{"formula": "amorphous HfO2 with 6.7 OH per nm²", "case": "reaction Hf(NEtMe)4 → HfC12H32N4(H)* (in which the surface's O-H bond parts, with what it took from the surface in brackets; Hf(NEtMe)4 = tetrakis(ethylmethylamido)hafnium) at a full inhibitor layer of trimethoxy(propyl)silane (bound by Si(nPr)(OMe)3 + H* → SiC5H13O2* + CH4O; 2.5 per nm²), 1.19 nm² cell, gas at 10 Pa", "xc": "transition-state theory on rev-vdW-DF2//r2SCAN+rVV10", "remark": "not checked against measurements; an unconfirmed saddle; one patch of a glass that a learned potential made; other bonds change too; with estimated vibrations", "log10 of the reverse rate constant in s⁻¹ (250 °C)": 2.3}